Computed values

isotropic Eliashberg theory in r2SCAN predicts that In2S (R-3m) has a r2SCAN-based isotropic Migdal–Eliashberg critical temperature corrected for spin-orbit interaction where applicable of 5.3 K.
isotropic Eliashberg theory in r2SCAN gives tetragonal PrAg2Si2 (I4/mmm, no. 139) a r2SCAN-based isotropic Migdal–Eliashberg critical temperature corrected for spin-orbit interaction where applicable of 0.0 K.
isotropic Eliashberg theory in r2SCAN predicts that monoclinic Mg<sub>2</sub>In<sub>7</sub> (C2/m, no. 12) (spin-orbit: if heavy) has a r2SCAN-based isotropic Migdal–Eliashberg critical temperature corrected for spin-orbit interaction where applicable of 2.5 K.
isotropic Eliashberg theory in r2SCAN gives rhombohedral Zr<sub>8</sub>C<sub>5</sub> (R-3m, no. 166) a r2SCAN-based isotropic Migdal–Eliashberg critical temperature corrected for spin-orbit interaction where applicable of 0.0 K.